## Zn7S4Se3 (R3m), +2.4% biaxial strain in the (0001) plane
DFT (PBEsol) results
energy relative to the unstrained structure: 9.895 meV/atom
average in-plane stress (tensile positive): 3.253 GPa

## Ti3Co3Ge2Si (P-62m), +0.5% biaxial strain in the (0001) plane
MACE-MPA-0 (machine-learned potential) results
atomic volume: 13.5 A^3/atom

## CsCu3S2 (P-3m1)
DFT (PBE) results
reciprocal of the direction-averaged inverse hole effective mass: 0.758 mₑ

## Mg2Sb (I4/mmm)
PET-OMAD-S (machine-learned potential) results
atomic volume: 23.1 A^3/atom

## manganese nickel nitride (Mn3NiN) (Pm-3m), +0.75% uniaxial strain along [001]
DFT (PBE) results
theoretical electronic band gap: 0.00 eV

## Zr4Co7Ge6 (Im-3m)
MACE-MPA-0 (machine-learned potential) results
atomic volume: 14.6 A^3/atom

## Ta5NbN6 (Cm), -2% uniaxial strain along [010]
DFT (PBE) results
remark: doubtful
DOS within ~0.4 eV of EF: 0.113 states/eV per atom

## Heusler LiAg2Sn (Fm-3m)
DFT (PBE) results
stiffness matrix element C44: 37.28 GPa
ν (Hill average): 0.372